Computed values

1. Ge (space group Fd-3m), Pd substituting for Ge at the 30° Shockley partial, Burgers vector 1/6⟨112⟩, line along ⟨110⟩, glide plane (111), core structure: glide set, with its core atoms paired along the line, one defect per 16.1 Å of line: HSE06 on r2SCAN geometries (remark: not checked against measurements; an electronic state is unsure) bulk defect level (-1/-2) above E_v 0.65 eV
2. reaction Ir(CH2CHCHCH2)(Cp)* → Ir(CH2CHCHCH2)* + (Cp)* on Ir(111) precovered with 5.6 NH per nm², slab area 1.61 × 10⁻¹⁴ cm² per cell: RPBE//rev-vdW-DF2 (remark: the layer rearranges into a lower form than its reference; the layer has a lower arrangement that the search missed; counts from the reactant's rearranged layer; the top may be too high, as its layer is in a higher form than the reactant's; the search may have missed a lower arrangement of the layer; DFT didn't follow the whole path; the reactant is unbound in this method, so this means little) forward barrier E_a,fwd, referenced to the adsorbed reactant 3.09 eV